tetragonal Ni2MnAl [P4/mmm, #123] was studied in WC (remark: doubtful: it includes the strain energy of another functional's geometry), where its mixing energy relative to NiAl and NiMn in the Pm-3m structure equals -34.61 meV atom⁻¹.
cubic Ni4MnAl3 [Im-3m, #229] was studied in PBEsol (remark: not the ground state), where its mixing energy relative to NiAl and NiMn in the Pm-3m structure equals -16.15 meV atom⁻¹ and its Poisson's ratio from the Hill-averaged bulk and shear moduli equals 0.320.